DFT results

We ran HSE03 on a two-dimensional structure of monoclinic PtS6SnZr in Cm (N = 2 layers) and found that its electron affinity is 5.0 eV. When a neutral lanthanum interstitial (La_i) in monoclinic La3Pt2Zn4 in C2/m (27-atom cell, chemical potentials of the pure elements) is calculated with vdW-DF-cx (remark: doubtful: it includes the strain energy of another functional's geometry), the defect formation energy is 1.3 eV. We ran HSE06 on the (100) facet of tetragonal Ba2BrInO3 in P4/nmm (film 4.2 angstroms in thickness) and found that its computed band gap is 2.9 eV. We ran LDA on a neutral P vacancy (site 4 of 5) in In5GaP5Sb in Pmm2 (24-atom cell, from the pure elements) (remark: doubtful: it includes the strain energy of another functional's geometry) and found that its defect formation energy is 2.7 eV. When tetragonal Al3CuPd4 in P4/mmm is calculated with PET-OMAD-S (machine-learned potential), the energy of formation is -0.8 eV/atom. We ran r2SCAN+D4 on the (110) facet of orthorhombic AsCdPSr2 in Cmc21 (film 12.6 angstroms in thickness) and found that its surface energy is 1.0 J/m2. When a selenium-on-oxygen substitution (SeO) in trigonal OTi6 in P-31c (1/6 substitution) is calculated with r2SCAN+D3(BJ), the substitution energy is 5.5 eV. We ran HSE06 on an oxygen-on-nitrogen substitution (ON) (site 7 of 7) in rhombohedral Hf4N7Ti3 in R3m (with 14.3% oxygen) and found that its density of states within about 0.4 eV of the Fermi level is 0.315 states/eV per atom. We ran GAM on the (10-10) facet of rhombohedral NiPd5 in R32 (film 4.0 angstroms in thickness) (remark: doubtful: it includes the strain energy of another functional's geometry) and found that its surface energy is 1.4 J/m2. We ran PET-OMAD-S (machine-learned potential) on a sulfur-on-arsenic substitution (SAs) (site 3 of 4) in trigonal Al3As4In3N2 in P3m1 (1/12 substitution) and found that its substitution energy is -1.2 eV. We ran GGA-PBEsol on the (110) surface of V4Cr5 in I4/mmm (18.3 Å film) and found that its computed band gap is 0.0 eV. When cubic Cu3Pt in Pm-3m is calculated with optPBE-vdW, the density of states within about 0.4 eV of the Fermi level is 0.489 states/eV per atom.